First-principles data

With optB86b-vdW, we obtain for WSiN2 (space group P3m1) a theoretical bandgap energy of 0.0 eV.
Calculations on BGaAl2N4 (space group I-4, #82) with PBE0@PBE yield a theoretical bandgap energy of 5.0 eV.